Simulation summary

| Compound | System | Method | Nearest-neighbour distance from the molecule's N to surface Ti [Å] | Nearest-neighbour distance from the molecule's Hf to surface N [Å] | Elevation of the precursor's Hf above the highest non-hydrogen atom of the undisturbed layer [Å] | Bader net charge of the adsorbate [e] |
|---|---|---|---|---|---|---|
| pristine TiN(100) | tetrakis(dimethylamido)hafnium adsorbed on a full inhibitor layer of bis(dimethylamino)dimethylsilane (bound by SiMe2(NMe2)2 → SiC4H12N* + C2H6N*; 1.1 per nm²), less one molecule per cell,, 1.78 nm² cell | r2SCAN+rVV10 | 2.29 | 2.29 | -0.5 | -0.21 |